Simulation summary

r2SCAN meta-GGA predicts that Ni12TaGe3 (P4/mmm) has a shear modulus G of 101 GPa, a tensile modulus of 264 GPa, a Poisson's ratio of 0.30, a density of 10.2 g/cm3, a B of 220 GPa and an AU of 0.27.